Computed values

Task: estimate the r²SCAN+rVV10 result for Ba2 Bi2 F1 In1 (P42/mcm).
Answer: bulk modulus 35 GPa

Task: estimate the r²SCAN+rVV10 result for Ag1 S1 (Pbca).
Answer: bulk modulus 65 GPa

As measured, B6 La1 (Pm-3m) has a bulk modulus of 164 GPa (CaB6 type).
Q: What does DFT-r2SCAN give for B6 La1 (Pm-3m)?
A: The bulk modulus is 180 GPa.

Task: estimate the DFT-r2SCAN result for C3 Ta2 Zr2 (R-3m).
Answer: bulk modulus 244 GPa

Q: What does DFT-r2SCAN give for Ca1 Cd1 F6 Rb2 (P4/mbm)?
A: The bulk modulus is 56 GPa.

Q: What does DFT-r2SCAN give for Al12 W1 (P3)?
A: The bulk modulus is 111 GPa.

Q: What does DFT-r2SCAN give for Ba4Sr(O2)5 (I4/m)?
A: The bulk modulus is 78 GPa.

Q: What does DFT-r2SCAN give for CsAcTh2Te4 (R-3m)?
A: The bulk modulus is 43 GPa.

Q: What does r²SCAN+rVV10 give for Co2 O6 Ru1 (R-3)?
A: The bulk modulus is 82 GPa.

Q: What does DFT-r2SCAN give for WTcIr2 (Ama2)?
A: The bulk modulus is 361 GPa.

Task: estimate the DFT-r2SCAN result for Th2Te3F2 (R3m).
Answer: bulk modulus 32 GPa

Task: estimate the r²SCAN+rVV10 result for Cs3Lu2Sc7Te12 (C2/m).
Answer: bulk modulus 44 GPa

Q: What does DFT-r2SCAN give for Ag3 Al4 La1 O12 (Im-3)?
A: The bulk modulus is 213 GPa.

Q: What does DFT-r2SCAN give for Au6 Mg9 Pt1 (Pm-3m)?
A: The bulk modulus is 86 GPa.

Q: What does DFT-r2SCAN give for Al3 Ga1 Ir4 (P4/mmm)?
A: The bulk modulus is 252 GPa.

Q: What does DFT-r2SCAN give for Nb4 S1 Se1 (P4mm)?
A: The bulk modulus is 69 GPa.